Simulation summary

low-density a-InGaZnO4 model with ρ = 4.75 g·cm⁻³, O atom (bonded to 2 In and 1 Ga at 1.85 to 2.11 Å), quenched structure 5, no defects by r2SCAN (remark: such values missed their lab check; a learned potential made the glass) => quadrupole coupling C_Q of ¹⁷O 5.46 MHz, field-gradient asymmetry η 0.36